Q: What does HSE06 on r2SCAN geometries give for an O atom (bonded to 2 In, 1 Ga and 1 Zn; to 2 In and 1 Ga without the defect; 3.74 Å from the defect) at interstitial H (charge +1; as a hydroxyl; nearest metals Zn at 2.3 Å, Zn at 2.4 Å, Ga at 2.5 Å, Ga at 2.8 Å and In at 3.2 Å) in a-InGaZnO4 obtained at a quenching rate of 270 K ps⁻¹ (remark: such values missed their lab check; a learned potential made the glass)?
A: The electric quadrupole coupling constant C_Q of the O-17 nucleus is 5.09 MHz.